DFT results

Compound & Space group & Functional & Remark & Formation energy [eV atom⁻¹] \\
\hline
CdSnH3F3 & Pmmm & SevenNet-l3i5 (machine-learned potential) & - & -0.91 \\
chromium antimonate (CrSbO4) & Cmcm & PBE & not the ground state; doubtful: it includes the strain energy of another functional's geometry & -1.22 \\